First-principles data

Task: estimate the HISS result for HfTiAu2 (C2/m).
Answer: net magnetic moment μ 0.41 Bohr magnetons per atom

Q: What does GGA-PBEsol give for chromium(II) sulfide (P63/mmc, hexagonal) (remark: not the ground state)?
A: The net magnetic moment μ is 1.18 Bohr magnetons per atom.

Task: estimate the GGA-PBEsol result for ScCo2Sn (Pm-3m, cubic).
Answer: net magnetic moment μ 0.30 Bohr magnetons per atom
As measured, ScCo2Sn (Fm-3m) has a saturation moment per atom of 0.255 μB (at 4.2 or 5 K).

Q: What does r²SCAN give for U2Ni3Al (P63/mmc, hexagonal) (+2.4% [11-20] uniaxial strain)?
A: The net magnetic moment μ is 0.56 Bohr magnetons per atom.

Q: What does HISS give for IrMn3Ag2 (Pm, monoclinic)?
A: The net magnetic moment μ is 0.69 Bohr magnetons per atom.

Q: What does optPBE-vdW give for Co2PdFe2 (C2/m, monoclinic)?
A: The net magnetic moment μ is 1.80 Bohr magnetons per atom.

Task: estimate the r²SCAN result for MnTeS2 (R-3m, rhombohedral).
Answer: net magnetic moment μ 1.06 Bohr magnetons per atom

Q: What does HSE give for MnRhNiAl (Pmmm)?
A: The net magnetic moment μ is 1.27 Bohr magnetons per atom.

Q: What does GGA-PBEsol give for FeCo6Ni2 (Immm, orthorhombic) (remark: doubtful: two programs disagree under PBEsol)?
A: The net magnetic moment μ is 1.49 Bohr magnetons per atom.

Q: What does MVS give for Mn2Co4AlGe (P4/mmm) (+3% uniaxial strain along [001])?
A: The net magnetic moment μ is 1.33 Bohr magnetons per atom.

Q: What does HSE give for Ra2LaOsO6 (Fm-3m, cubic)?
A: The net magnetic moment μ is 0.30 Bohr magnetons per atom.

Q: What does GGA-PBEsol give for Fe4IrNiSi2 (P-4m2, tetragonal)?
A: The net magnetic moment μ is 1.11 Bohr magnetons per atom.

Task: estimate the r²SCAN result for Fe6GeO8 (Fm-3m, cubic) (6 GPa).
Answer: net magnetic moment μ 0.80 Bohr magnetons per atom

Task: estimate the HSE result for Rb2CuCrCl6 (P-3m1, trigonal) (↑↑↓ spin order).
Answer: net magnetic moment μ 0.10 Bohr magnetons per atom

Q: What does GGA-PBEsol give for V4CdO10 (Amm2, orthorhombic) (+1.5% [001] uniaxial strain, lateral dimensions fixed)?
A: The net magnetic moment μ is 0.13 Bohr magnetons per atom.

Q: What does HISS give for Ni2Cu3 (Immm, orthorhombic) (+2% biaxial strain in (100), no Poisson relaxation) (remark: doubtful: the cells may be in different spin or electronic states, so their differences needn't come from the stated change)?
A: The net magnetic moment μ is 0.39 Bohr magnetons per atom.

Task: estimate the r²SCAN result for VPt2Al4 (R-3m, rhombohedral) (+2% [1-100] uniaxial strain) (remark: not the ground state).
Answer: net magnetic moment μ 0.00 Bohr magnetons per atom

Task: estimate the DFT-LDA result for MnIrZn4 (Immm) (remark: not the ground state).
Answer: net magnetic moment μ 0.59 Bohr magnetons per atom

Q: What does DFT-LDA give for iron monoboride (Pnma, orthorhombic) (spin spiral with a rotation angle of 90°)?
A: The net magnetic moment μ is 0.00 Bohr magnetons per atom.
In experiments on FeB (Pnma), the saturation moment per atom is 0.56 μB (extrapolated to 0 K).

Task: estimate the HSE result for NbAu2Co (P4/mmm, tetragonal) (remark: doubtful: the cell isn't fully relaxed).
Answer: net magnetic moment μ 0.57 Bohr magnetons per atom

Task: estimate the GGA-PBEsol result for GdY2Ag3In3 (Amm2, orthorhombic) ((001) plane strained biaxially by +0.5%).
Answer: net magnetic moment μ 0.79 Bohr magnetons per atom

Task: estimate the OFR2 result for Sr3Cu2Fe2O5S2 (I4/mmm, tetragonal) ((001) plane strained biaxially by +2%).
Answer: net magnetic moment μ 0.60 Bohr magnetons per atom

Task: estimate the PBEsol+SOC result for Fe2MnPd (Fm-3m).
Answer: net magnetic moment μ 2.34 Bohr magnetons per atom

Task: estimate the OFR2 result for CrCu5P (P4/mmm, tetragonal) (remark: not the ground state).
Answer: net magnetic moment μ 0.60 Bohr magnetons per atom